- InAsS3 (space group Cmc21, orthorhombic): PBEsol+D3 calculated E_gap 0.9 eV